Crystal & Space group & System & Theory & Result \\
\hline
BaAlGaSe4 & Ama2 & -3% uniaxial strain along [001] & HSE & calculated electronic band gap 3.29 eV \\
Br1 Cs1 F2 & No. 166 & - & OFR2 & calculated minimum direct band gap 3.252 eV \\
Ca1 Fe1 O2 & No. 123 & on the lattice of CaCuO2 & optB88-vdW+U & magnetic moment 0.99 μB/atom \\
AgMgCuS2 & Pccm & at 1.5 GPa & vdW-DF2 & calculated electronic band gap 1.70 eV \\